Simulation summary

Q: What does RPBE ΔSCF on r²SCAN+rVV10 geometries give for a surface Ru atom (bonded to 6 Al and 4 Ru, and to 3 C of the adsorbate; 0.2 Å above the adsorbate-free surface's top heavy atom) beside reacted MgCp2 (split into C5H5Mg (on Al and Ru) and C5H5 (on Ru)) on clean RuAl(110) surface (adsorbate coverage of 1.00 per nm²) (remark: its lab check passed, but had no case like this; other products may be lower)?
A: The binding energy offset of the ruthenium 3d5/2 photoemission peak from the substrate's own peak is 0.62 eV.